Within r²SCAN-L, Pt5Ni4Cu in P4/mmm is found to have a density of states N(E) averaged over approximately EF ± 0.4 eV of 1.174 states/eV per atom, a spin polarization around the Fermi energy of -39.00 % and a max. atomic spin moment ms of 0.798 Bohr magnetons.
HgBiAs (11-20) in P3m1 (d_slab = 8.2 Å) was studied in r²SCAN+SOC, where its ionization energy equals 4.56 eV.
A two-dimensional structure of BaBi2O4 in R-3m (number of layers: 1) was studied in PBEsol+D3(BJ), where its calculated lowest direct bandgap equals 3.201 eV.
FeBi2F8 in C2/m was studied in WC, where its max. atomic spin moment ms equals 3.518 Bohr magnetons.